{"compound": "BaZnAlGe2", "space_group": "I-4m2", "method": "r2SCAN", "real permittivity ε′ at 633 nm": 9.5, "imaginary relative permittivity (2nk) at 633 nm": 11}
{"compound": "tetragonal Ti3Mo2Au", "space_group": "P4/mmm", "method": "r2SCAN", "L*": 80, "CIELAB a* (+ red, − green)": -1, "CIELAB b*": 2, "C* (CIELAB color)": 2}